Calculated properties

When the reaction RuOF⁺(g) → RuF⁺(g) + O(g) is calculated with ωB97M-V//ωB97X-D3(BJ) (remark: not checked against measurements), the dissociation energy at 0 K is 4.09 eV.
When a stack of α-In2Se3-type In2S3 (fourfold side down), α-In2Se3-type In2S3 (fourfold side down) and α-In2Se3-type In2S3 (fourfold side up) (bottom to top) in AbBcA BcCaB CbAaC stacking (sites lettered from the bottom, anions in capitals) is calculated with LDA (remark: not checked against measurements; rough, as the gap is nearly or fully closed), the valence band maximum relative to the vacuum above is -5.426 eV and the conduction band minimum relative to the vacuum above is -5.558 eV.
We ran r²SCAN+rVV10 on rock-salt ZnO co-doped with 4.17 at.% Li and 4.17 at.% In (cation basis) (stress-free, one quasi-random Zn44Li2In2O48 cell) (remark: not checked against measurements) and found that its lattice constant a is 4.267 Å.
When Mo(CO)6 adsorbed on a full inhibitor layer of 2,2,6,6-tetramethyl-3,5-heptanedione (enol) (bound by Hthd + OH* → C11H19O2* + H2O; 1.8 per nm²) on amorphous Al2O3 with 7.2 OH per nm² (1.11 nm² cell, gas at 10 Pa) is calculated with transition-state theory on rev-vdW-DF2//r²SCAN+rVV10 (remark: not checked against measurements; one patch of a glass that a learned potential made; the slab has a lower form; with estimated vibrations), the log10 of the equilibrium fractional coverage by the intact molecule, ignoring reactions (250 °C) is -10.2.
We ran PBE0-D3(BJ)//ωB97X-D3(BJ) on the gas-phase electron-impact dissociative ionization e + CF3OO → CF3⁺ + O2 + 2e (parent molecule: trifluoromethylperoxyl radical) (remark: not checked against measurements) and found that its thermochemical threshold energy at 0 K is 10.59 eV.
We ran harmonic transition-state theory on r²SCAN+rVV10//rev-vdW-DF2 on the reaction Ir(Me-amd)(CO)2* + O* → Ir(Me-amd)(CO)* + CO2* on Ir(111) (Me-amd: N,N'-dimethylacetamidinate) (remark: the same calculation in rev-vdW-DF2 missed its lab check on barriers) and found that its log10 of the forward rate constant in s⁻¹ (200 °C, per site at unit coverages) is -4.3, its log10 of the forward rate constant in s⁻¹ (300 °C, per site at unit coverages) is -1.5, its log10 of the forward rate constant in s⁻¹ (400 °C, per site at unit coverages) is 0.5 and its log10 of the backward rate constant in s⁻¹ (300 °C, per site at unit coverages) is 3.1.
We ran HSE06 (partly with r²SCAN force constants) + T-matrix and Boltzmann transport on a P-on-Ga substitution in wurtzite gallium mononitride (P63mc) (charge +2, no free-carrier scattering, 1e20 defects/cm³, averaged over directions) (remark: the same calculation in r2SCAN missed its lab check on dopants that give free carriers) and found that its lattice thermal conductivity at 300 K (with only the defect's mass change) is 184 W/(m K).
We ran ωB97X-D3(BJ) on gaseous PbI2 (name: lead diiodide) and found that its Hirshfeld charge on the Pb atom is 0.43 e and its Hirshfeld charge on each I atom is -0.22 e.
We ran ωB97M-V/SMD//B3LYP-D4 on the intermediate in the aqueous oxidation of the Ge-Si bond of GeH2(SiH3)-SiH3 (a cluster model of SiGe) by H2O2 (3 further explicit waters, etchant at 1 mol/L, multistep oxidation; at this point: with the bond whole) and found that its Ge-Si Wiberg bond order (bond to the leaving group) is 0.92, its intrinsic atomic orbital charge on the central Ge is 0.00 e and its intrinsic atomic orbital charge on the leaving Si is 0.55 e.
When Zn(C2H5)2 on bare Ti(0001) (coverage 0.84 per nm², intact) is calculated with r²SCAN+rVV10 (remark: the slab's magnetism is unchecked; the slab's magnetism is probably much exaggerated; at best metastable, as a reacted form is lower in r2SCAN+rVV10), the work function change on adsorption is -0.39 eV and the magnitude of the adsorbate's Hirshfeld spin moment is 0.33 μB.
When an unsupported 8-cation-layer ZrO2 (001) slab cleaved from the tetragonal P42/nmc phase (indexed on a 3.6 × 3.6 × 5.2 Å cell, bare) is calculated with r²SCAN+rVV10 (remark: not checked against measurements), the mean bond length in cation layer 1 (counted from the surface, mean of both faces) is 2.055 Å, the mean bond length in cation layer 2 (counted from the surface, mean of both faces) is 2.119 Å, the mean bond length in cation layer 3 (counted from the surface, mean of both faces) is 2.142 Å and the mean bond length in cation layer 4 (counted from the surface, mean of both faces) is 2.149 Å.
When SiH2N(CH3)2* → N(CH3)2* + SiH2* on Si-terminated NbSi2(10-12) is calculated with r²SCAN+rVV10//rev-vdW-DF2 (remark: not checked against measurements), the reaction energy (each species adsorbed separately) is -0.20 eV.
We ran rev-vdW-DF2 on Cr adatom on free-standing 1L 1H-TaS2 with one top-face S atom exchanged for O (where it lands from below) and found that its Bader charge of Cr is 0.86 e, its shortest Cr-S distance is 2.18 Å and its shortest Cr-Ta distance is 2.85 Å.
We ran r²SCAN-D4//PBE0-D3(BJ) on the gas-phase reaction ZrCp(OiPr)3 → ZrCpH(OiPr)2 + Me2CO (remark: not checked against measurements) and found that its reaction enthalpy at 298 K is 205.4 kJ/mol.
When S substituting for Al at the metastable form of the coincidence interface of Al-terminated θ-CuAl2(001) with N-terminated WC-type TaN(0001) (substituting for Al 2.0 Å from the interface plane, one solute atom per 1.08 nm², matched at 3:15 surface cells, rotated by 15°, TaN strained by 0.1% and -3.7%) is calculated with r2SCAN (remark: not checked against measurements; an idealized interface, with no sites tried inside the TaN; the clean interface may be only metastable; a lower structure may exist; the solute relaxes over 1 Å off that site), the segregation energy from a substitutional site in bulk CuAl2 (negative if bound) is -0.70 eV.
When an Ag-on-Ni substitution in NiSi2 (nickel disilicide) (Fm-3m) is calculated with PBEsol (remark: not checked against measurements), the relaxation volume is 14.3 Å³, the slope of the formation energy with tensile biaxial strain in the (001) plane is -82 meV/% and the slope of the formation energy with tensile strain under uniaxial stress along [100] is -24 meV/%.